First-principles data

## rutile SnO2 (space group P42/mnm), +1.5% shear strain between [110] and [001]
GW (G0W0@PBEsol) results
calculated band-gap energy: 2.68 eV
expt.: unstrained SnO2 (P42/mnm): band gap = 3.5 eV (approximate)